DFT results

## InAl2Ga2PAs4 (Cm)
optPBE-vdW results
remark: doubtful: it includes the strain energy of another functional's geometry
mixing enthalpy with respect to Cm InAl4PAs4 and Cm InGa4PAs4: 0.491 meV atom⁻¹